Ti₃Nb₂Mo [P3m1] / DFT (r2SCAN) / formation energy per atom: -0.01 eV/atom
Cs₃Ge₂Cl₇ [I4/mmm] / r²SCAN+rVV10 / formation energy per atom: -1.71 eV/atom
RbCdScTe₃ [R-3m] / DFT (r2SCAN) / formation energy per atom: -1.15 eV/atom
Y₂AlSi₂ [Immm] / DFT-PBE / formation energy per atom: -0.74 eV/atom
LiAsTe2 [R-3m] / r²SCAN+rVV10 / formation energy per atom: -0.39 eV/atom
MgSnGeTe₃ [P3m1] / r²SCAN+rVV10 / formation energy per atom: -0.40 eV/atom
Ti₄Mo₃Zn [R-3m] / DFT (r2SCAN) / formation energy per atom: -0.02 eV/atom
BaRhIrAs₂ [I-4m2] / DFT (r2SCAN) / formation energy per atom: -0.85 eV/atom
Au2O3 [Fdd2] / DFT (r2SCAN) / formation energy per atom: -0.14 eV/atom; vs measured: formation enthalpy -12.98 kJ/mol (298 K)
LaBeSi [P-6m2] / DFT (r2SCAN) / formation energy per atom: -0.61 eV/atom
NaLiPdS₂ [Imm2] / DFT (r2SCAN) / formation energy per atom: -0.93 eV/atom
ordered CrSeBr₀.₅Cl₀.₅ [Pmm2] / r²SCAN+rVV10 / formation energy per atom: -1.05 eV/atom
HfZr2S [P-6m2] / DFT (r2SCAN) / formation energy per atom: -0.89 eV/atom
Cs₂CuNbTe₄ [Fddd] / r²SCAN+rVV10 / formation energy per atom: -0.82 eV/atom
KBaScF₆ [P3] / DFT (r2SCAN) / formation energy per atom: -4.00 eV/atom
YbB2C2 [Pbcn] / DFT (r2SCAN) / formation energy per atom: -0.40 eV/atom